bare a-InGaZnO₄, surface In atom (bonded to 4 O, and to N of the adsorbate; 1.1 Å below the adsorbate-free surface's top heavy atom) beside intact adsorbed Hf(NMe2)4, at a coverage of 0.86/nm² | r2SCAN ΔSCF on r2SCAN+rVV10 geometries (remark: its lab check passed, but had no case like this; one small patch, and a learned potential made the glass; partly dissociated, with a bond stretched by over 18%; its calibration, in a metal, may not carry over) | In 3d5/2 BE (vs. E_vac of the adsorbate-free surface, one-point calibration to experiment): 450.20 eV